First-principles data

r²SCAN predicts that LaCrSi3 (P63/mmc) has a nearest-neighbour spacing d(Si–Si) of 2.45 Å, a d_NN(Cr–Si) of 2.50 Å and a d_NN(La–Si) of 3.02 Å.
r2SCAN+rVV10 predicts that Cs1 Lu1 S3 Zn1 (Cmcm) has a hull distance of 0.0 meV per atom, a crystal binding energy relative to isolated atoms of 4.48 eV per atom and a density of 5.04 g/cm³.
r²SCAN predicts that Bi2 Hf6 Zn1 (P-62m) has a Hf 5d electron count per atom (filled states) of 3.2, an E_F-referenced center of mass of the occupied Hf 5d partial DOS of -1.76 eV, a Zn 3d electron count per atom (filled states) of 9.9, an E_F-referenced center of mass of the occupied Zn 3d partial DOS of -7.40 eV, a Bi 6s electron count per atom (filled states) of 1.5 and an E_F-referenced center of mass of the occupied Bi 6s partial DOS of -12.10 eV.
r²SCAN predicts that Ga12 In1 Zn6 (R-3m) has a Zn-3d N(E_F) per eV per Zn atom of 0.015, an In-5s N(E_F) per eV per In atom of 0.11, an In-5p N(E_F) per eV per In atom of 0.41, a Ga-4s N(E_F) per eV per Ga atom of 0.092 and a Ga-4p N(E_F) per eV per Ga atom of 0.37.
r²SCAN predicts that Al2 Hf3 (P42/mnm) has a formation energy per atom of -0.4 eV per atom.
r²SCAN predicts that V5Al (Cmmm) has a Drude plasma frequency of 2.70 eV, an RMS Fermi velocity of 2.26 ×10⁵ m/s, a bulk resistivity × electron mean free path of 16.4 ×10⁻¹⁶ Ω m², a lowest Drude plasma frequency of 1.65 eV, a Drude plasma energy (maximum over directions) of 3.79 eV and a best-axis ρλ of 8.51 ×10⁻¹⁶ Ω m².
r²SCAN gives Ca1 O6 Ra1 Se1 Sr1 (F-43m) a splitting of the top two valence bands of 0.00 eV.
r²SCAN gives NaBaCuF6 (P312) an energy offset ΔE to the next same-spin valence band of 0.00 eV.